Calculated properties

According to DFT-PBEsol, the (100) facet of Pb1 Se2 Sn1 (P4/nmm) (d_slab = 8.7 Å) (remark: doubtful: it includes the strain energy of another functional's geometry) has a surface energy σ of 0.33 J/m². According to DFT-PBE, a sheet of Bi1 O4 P1 S4 Ta2 (Cm) (2L) (remark: doubtful) has an E_vac − E_VBM of 5.86 eV. At the DFT (r2SCAN) level, Br7 Cl2 Cs3 Mg3 (C2/m) shows an average volume per atom of 31.7 Å³/atom. According to DFT-PBE, CsRbF2 (P4/mmm) has an excess enthalpy over a mechanical mixture of Fm-3m RbF and Fm-3m CsF of 13.73 meV atom⁻¹. According to DFT-PBEsol, the (11-20) facet of B2 N1 P1 (R3m) (d_slab = 7.2 Å) has an E_vac − E_VBM of 5.03 eV. According to PET-OMAD-S (machine-learned potential), the (111) facet of Sn1 Ti3 (Pm-3m) (d_slab = 4.8 Å) has a surface energy σ of 1.50 J/m². At the DFT-PBEsol level, Mg2Ag4SiGeTe8 (C2) shows a harmonic average of the effective mass of holes over crystal directions of 0.158 m₀ and an excess enthalpy over a mechanical mixture of I-4 MgAg2GeTe4 and I-4 MgAg2SiTe4 of 0.422 meV atom⁻¹. According to PET-OMat-S (machine-learned potential), As4 Li4 Ni1 Pd1 (C2/m) has an E_form of -0.48 eV per atom.